{"compound": "Nb-Ru-Cu compound NbRuCu₄", "space_group": "F4̄3m", "method": "SevenNet-0 (machine-learned potential)", "bulk modulus [GPa]": 161}
{"compound": "rubidium cesium scandium telluride (RbCsSc₂Te₄)", "space_group": "P6̄m2", "method": "DFT (PBEsol)", "bulk modulus [GPa]": 32}
{"compound": "Ni-Rh-Pt-Al compound NiRhPt₄Al₆", "space_group": "I4/mmm", "method": "DFT (PBEsol)", "bulk modulus [GPa]": 166}
{"compound": "SrMgZnGa2", "space_group": "I-4m2", "method": "MACE-MPA-0 (machine-learned potential)", "bulk modulus [GPa]": 42}
{"compound": "SrPdO3", "space_group": "P6322", "method": "SG4", "bulk modulus [GPa]": 96}
{"compound": "Li-Ir-In compound LiIrIn₂", "space_group": "Fm3̄m", "method": "PET-OMAD-S (machine-learned potential)", "bulk modulus [GPa]": 110}
{"compound": "Ti-Cu compound Ti₃Cu", "space_group": "Pm3̄n", "method": "EAM (force field)", "bulk modulus [GPa]": 96}
{"compound": "Mg5ZnSe2Te4", "space_group": "P3m1", "method": "PET-OMAD-S (machine-learned potential)", "bulk modulus [GPa]": 39}